Computed values

Formula  Symmetry  System  Functional  Remark  Result
Co2Sn2Ge  P-3m1  -  SevenNet-0 (machine-learned potential)  doubtful: it relaxed to a cell whose proportions differ from the given one's by over 8%  lowest q = 0 optical phonon frequency ν_opt (minus sign if imaginary) 81.83 cm-1
cubic ScPtPdIn  F-43m, cubic  under biaxial strain of -3.6% in the (111) plane  rev-vdW-DF2  -  lowest q = 0 optical phonon frequency ν_opt (minus sign if imaginary) 78.17 cm-1
triclinic SiAsS  P-1, triclinic  -1.2% [100] uniaxial strain  rVV10  -  lowest q = 0 optical phonon frequency ν_opt (minus sign if imaginary) 105.4 cm-1
cubic MgRuPdIn  F-43m, cubic  under biaxial strain of -2.4% in the (111) plane  PET-OMAD-S (machine-learned potential)  -  lowest q = 0 optical phonon frequency ν_opt (minus sign if imaginary) 153.6 cm-1
V4GaGe  P4/mmm  -  HSE  -  lowest q = 0 optical phonon frequency ν_opt (minus sign if imaginary) 136.5 cm-1
rhombohedral CaPdCuZn  R3m, rhombohedral  -  PET-MAD-S 1.6 (machine-learned potential)  -  lowest q = 0 optical phonon frequency ν_opt (minus sign if imaginary) 89.42 cm-1
orthorhombic RhPt2Zn  Cmmm, orthorhombic  under biaxial strain of -1.5% in the (001) plane  GGA-PBEsol  -  lowest q = 0 optical phonon frequency ν_opt (minus sign if imaginary) 71.97 cm-1
Ge3Si  Pmma  -  LDA  -  lowest q = 0 optical phonon frequency ν_opt (minus sign if imaginary) 73.41 cm-1
trigonal CsGaSbH  P3m1, trigonal  -  LDA  -  lowest q = 0 optical phonon frequency ν_opt (minus sign if imaginary) 66.61 cm-1
rhombohedral La2SeF2Cl2  R-3m, rhombohedral  uniaxial strain ∥ [1-100]: +2.4%, transverse dimensions constant  HSE06+D3(BJ)  -  lowest q = 0 optical phonon frequency ν_opt (minus sign if imaginary) 56.03 cm-1
trigonal KIrS2  P-3m1, trigonal  -  GGA-PBEsol  -  lowest q = 0 optical phonon frequency ν_opt (minus sign if imaginary) 98.76 cm-1; average κL at 300 K 18.54 W/m·K; phonon thermal conductivity perpendicular to the c-axis at 300 K 25.98 W/m·K; c-axis κ_lat at 300 K 3.676 W/m·K; average lattice thermal conductivity of the isotopically pure crystal at 300 K 19.09 W/m·K; orientationally averaged electronic relative permittivity εr,∞ 8.851
rhombohedral Hf2V3Pt  R-3m, rhombohedral  -1.5% [0001] uniaxial strain  HSE  -  lowest q = 0 optical phonon frequency ν_opt (minus sign if imaginary) 116.5 cm-1